DFT results

Compound & Space group & Theory & Heat of formation [eV/atom] \\
\hline
Cd$_{2}$H$_{4}$MnO$_{8}$Rb & P$\bar{1}$ & DFT-r2SCAN & -1.28 \\